When an oxygen-for-arsenic substitution (O_{As}) in ordered Ga0.875Al0.125As in F-43m, #216 (an ordered alloy, on the 16e site with 1 Al + 3 Ga neighbours at a mean 2.45 Å) is calculated with r²SCAN, the Bader charge of the O atom (defect charge +1) is -1.47 e and the Bader charge of the O atom (defect charge -1) is -1.51 e.